Simulation summary

Ag (space group Fm-3m) | r2SCAN+rVV10 (remark: doubtful) | density of electronic states g(E) within roughly 0.4 eV on either side of the Fermi level 0.280 states/eV per atom
LaY2IrO7 (space group Cmcm) | AM05 | density of electronic states g(E) within roughly 0.4 eV on either side of the Fermi level 0.390 states/eV per atom | near-E_F spin polarization -25.50 % | maximum site-projected spin moment 1.115 Bohr magnetons